According to r2SCAN, H_i at the interstitial-type Frank partial in cubic Si (Fd-3m, no. 227) (Burgers vector 1/3⟨111⟩, line along ⟨110⟩, fault plane (111), core structure: 5/7 ring, with every atom fourfold, one defect per 15.4 Å of line) (remark: this method missed its lab check) has a dislocation binding energy for a Fermi level 0.16 eV above the valence band maximum, positive if attractive of 0.72 eV and a dislocation binding energy for a Fermi level 0.42 eV above the valence band maximum, positive if attractive of 0.87 eV. According to RPBE on PBEsol geometries, substitutional Pd on the Cu site at the 1/2⟨110⟩ edge dislocation in cubic Cu (Fm-3m, no. 225) (1/2⟨110⟩(111) slip system, dislocation line along ⟨112⟩, one defect every 8.7 Å along the dislocation) (remark: the same calculation in r2SCAN missed its lab check) has a dislocation binding energy E<sub>b</sub> (E<sub>b</sub> > 0 means attraction) of 0.11 eV. At the r2SCAN on PBEsol geometries level, substitutional Co on the Rh site at the 1/2⟨110⟩ edge dislocation in cubic Rh (Fm-3m, no. 225) (1/2⟨110⟩(111) slip system, dislocation line along ⟨112⟩, one defect every 9.3 Å along the dislocation) (remark: this method missed its lab check in other metals; relaxed with another moment than this method's) shows a dislocation binding energy E<sub>b</sub> (E<sub>b</sub> > 0 means attraction) of 0.29 eV. According to r2SCAN on PBEsol geometries, Mn solute substituting for Ir at the 60° dislocation with Burgers vector 1/2⟨110⟩ in cubic Ir (Fm-3m, no. 225) (1/2⟨110⟩(111) slip system, dislocation line along ⟨110⟩, one defect every 8.1 Å along the dislocation) (remark: this method missed its lab check in other metals) has a dislocation binding energy E<sub>b</sub> (E<sub>b</sub> > 0 means attraction) of 0.31 eV.